Simulation summary

crystal; functional; work of separation [J/m²]; minimum interfacial distance [Å]; interfacial dipole energy [eV]
MgAl2Se4(0001)/Ca2SnO4(010) interface; r2SCAN+rVV10; 0.378; 3.12; -0.763
CeO2(110)/cubic ZnS(110) interface; r2SCAN+rVV10; 1.25; 1.97; -2.53